DFT results

With DD-PBE0 on HSE06 geometries, we obtain for Mg on Si's site in diamond cubic Si [Fd-3m] (charge -1, spin 1/2, about C3v symmetry, nucleus: Si with 3 Si at 2.32 to 2.33 Å and 1 Mg at 2.66 Å, with the most spin) (remark: the isotropic part lacks core polarization) a Si-29 contact hyperfine constant of -73.5 MHz and a silicon-29 dipolar hyperfine coupling constant (A∥ − A_iso)/2 of -43.6 MHz.